DFT results

Within r2SCAN+rVV10, La7GeBi2N2 [I4/mmm] is found to have a computed energy gap including spin-orbit interaction of 0.00 eV.
Within r²SCAN, TiTaMn4 intermetallic [F-43m, cubic] is found to have a CIE L* of 81, an a* of 1, a b* (CIELAB color) of 0.00 and a C* value in CIELAB color space of 1.
Within HSE06, SrLa2Fe2O7 (strontium lanthanum iron oxide) [I4mm, tetragonal] is found to have a largest unsigned sphere-projected magnetic moment among iron sites of 3.93 μ_B and a largest unsigned sphere-projected magnetic moment among oxygen sites of 0.10 μ_B.
Cu2InTe3 (copper indium telluride) [Imm2, orthorhombic] was studied in r2SCAN+rVV10, where its R(450 nm) equals 26 %, its R(550 nm) equals 29 %, its R(633 nm) equals 25 % and its R(650 nm) equals 23 %.